CsTl2TaSe4 [#121] | r²SCAN+rVV10 | D_calc 6.46 g/cm^3 | energy relative to competing phases 13 meV per atom | energy of cohesion 3.99 eV/atom
LiBeP [R-3m] | r²SCAN+rVV10 | D_calc 1.95 g/cm^3 | energy relative to competing phases 45 meV per atom | energy of cohesion 3.64 eV/atom [observed: LiBeP (anti-PbFCl type, P4/nmm): density = 1.98 g/cm³]
SbClF2 [#11] | r²SCAN+D3 | D_calc 4.01 g/cm^3 | energy relative to competing phases 31 meV per atom
Gd2FeH6 [#225] | r²SCAN | D_calc 7.28 g/cm^3 | energy relative to competing phases 59 meV per atom | energy of cohesion 3.51 eV/atom | total density of states (TDOS) at EF 0.07 per eV per atom